compound & symmetry & method & enthalpy of formation [eV per atom] \\
\hline
AcIr3Ge2 & P6/mmm, No. 191 & r2SCAN & -0.7 \\
ScCrSi & Pnma, No. 62 & r2SCAN & -0.6 \\
Li9Fe3O2F14 & P-1 & r2SCAN+U & -2.8 \\
KBiCdBr6 & P-31c, No. 163 & r2SCAN+rVV10 & -1.2 \\
U4RhGa12 & Im-3m & r2SCAN & -0.5 \\
Rb2IrN2 & P-3m1, No. 164 & r2SCAN+rVV10 & -0.1 \\
SrRuIrB2 & I-4m2 & r2SCAN & -0.5 \\
NbRh2Au & P4/mmm, No. 123 & r2SCAN & -0.4 \\
RbAgYF5 & C2/c, No. 15 & r2SCAN & -3.2 \\
Sr2HgP2 & Cmc2_1, No. 36 & r2SCAN+rVV10 & -1.0 \\
C6H10CdN4O8S2 & P21/c & r2SCAN+rVV10 & -0.6 \\
Tl2Ce2USe6 & C2/m & r2SCAN+rVV10 & -1.5 \\